Computed values

Formula; Space group; Case; Functional; Remark; Result
ScAu2Ge; Cmcm; -; r2SCAN; -; "EFG Vzz (Au) 9.62 ×10²¹ V/m²; (Vxx − Vyy)/Vzz at the Au site 0.75"
film of hexagonal MgTe(101̄0) on rhombohedral Bi₂Te₃(0001); -; -; r²SCAN+rVV10 with HSE06 band edges; -; "Ev(film) - Ev(substrate) -0.28 eV; Ec(film) - Ec(substrate) 2.75 eV"
W₂MnB₂; P4/mbm; -; r²SCAN+SOC; -; "magnetocrystalline anisotropy coefficient -2.79 MJ/m³; magnetic anisotropy energy (MAE) -0.92 meV per magnetic atom"
Mg₃Ru₂PtSn₃; P6̄2m; -; r2SCAN; -; "EFG Vzz (Pt) 25.8 ×10²¹ V/m²; (Vxx − Vyy)/Vzz at the Pt site 0.00"
KAlP4O12; C2/m; at 600 K; r2SCAN; -; 50% thermal conductivity accumulation frequency 119 cm-1
YWC₂; Pnma; -; r²SCAN+SOC; The undoped crystal's own electrons and holes change the coefficient by 10 μV/K or more up to 10²¹ per cm³ at 300 K, up to 10²¹ at 600 K and up to 10²¹ at 900 K, and the second set's often at heavier doping and lower temperature too. Those values, of which some even have their sign reversed, hang on the overlap, and on giving electrons and holes the same relaxation time. r2SCAN can close a real gap. HSE06 gives these bands no gap; "S_undoped(300 K) -1 μV K⁻¹; S_undoped(600 K) -1 μV K⁻¹; S_undoped(900 K) -4 μV K⁻¹"
Tl₂U₃SbO₁₂; C2/m; -; r²SCAN+U; -; energy above the hull (EAH) 36 meV per atom
Na4NpSe5; I4/m; -; r²SCAN+rVV10; -; energy above the hull (EAH) 100 meV per atom
Rb2TcCl6; I4/mmm; -; r²SCAN+SOC; -; "Tc orbital moment for magnetization along the c axis -0.019 μ_B; orbital moment of Tc for a-axis magnetisation -0.019 μ_B"
CaBi₂O₅; Cmcm; holes; HSE06+SOC; -; "Seebeck coefficient α for a doping density of 1e+18/cm³ at 300 K -1 μV K⁻¹; Seebeck coefficient α for a doping density of 1e+20/cm³ at 300 K -2 μV K⁻¹; Seebeck coefficient α for a doping density of 1e+21/cm³ at 300 K -3 μV K⁻¹"
C8H12I2N4Se2; P-1; -; r²SCAN+rVV10 shifted to the HSE06 gap; -; Abbe number 6.6
Ba2RhIr3Sn4; P-4m2; -; r2SCAN; -; EFG Vzz (Rh) 1.45 ×10²¹ V/m²